Computed values

In the lab, BiTeBr (P3m1) shows an optical gap of 0.55 eV (light polarised E parallel to c). Calculations on trigonal BiTeBr (P3m1) with DD-RSH-CAM with spin-orbit coupling yield a calculated band gap of 0.83 eV.

Calculations on triclinic KClO4·H2O (P1) with r2SCAN+rVV10 yield a calculated band gap of 6.41 eV.

Calculations on Cs2LiGaP2 (Ibam) with DD-r2SCANH with spin-orbit coupling yield a calculated band gap of 2.36 eV.

Calculations on monoclinic CuScPN3 (Cc) with HSE yield a calculated band gap of 2.43 eV.

With r2SCAN+rVV10, we obtain for vacancy-ordered double perovskite Rb2ZrCl6 a calculated band gap of 3.94 eV.

Calculations on PbSCl (C2/m) with HSE yield a calculated band gap of 2.15 eV.

With r²SCAN, we obtain for normal spinel Mg2SnO4 (Fd-3m) a calculated band gap of 2.73 eV.

With HSE, we obtain for cubic ordered K0.875Li0.125Si (Pa-3) a calculated band gap of 2.30 eV.

With GW (G₀W₀@r2SCAN), we obtain for SrSi2S5 (Fd-3m) (start: r²SCAN) a calculated band gap of 4.53 eV.

Calculations on orthorhombic Zr3O5Te (Pmmn) with HSE yield a calculated band gap of 1.39 eV.

Experiment gives TlBr (CsCl type, Pm-3m) a band gap of 2.7 eV (approximate). Calculations on cubic TlBr (F-43m) with GGA-PBE yield a calculated band gap of 2.95 eV.

With r²SCAN, we obtain for tetragonal MgZr2Nb5 (P4/mmm) a calculated band gap of 0.00 eV.

With an optimally tuned hybrid with spin-orbit coupling, we obtain for tetragonal Cs2PdI4 (P4/mmm) a calculated band gap of 3.08 eV.

Calculations on GaOF (Pmmn) with GW (G₀W₀@r2SCAN) yield a calculated band gap of 6.17 eV.

Calculations on rhombohedral KLuTe2 (R-3m) with HSE yield a calculated band gap of 2.08 eV.

Calculations on orthorhombic Si2O3(OH)2 (Ccc2) with r2SCAN+rVV10 yield a calculated band gap of 6.11 eV.